Computed values

rev-vdW-DF2 predicts that the reaction cyclo[C(CH)CCCHCH]* → cyclo[CCCCHCH]* + CH* on Al-terminated D023-ZrAl3(110) (remark: not checked against measurements) has a reaction energy relative to isolated adsorbed species, without coadsorbate interactions of 0.58 eV.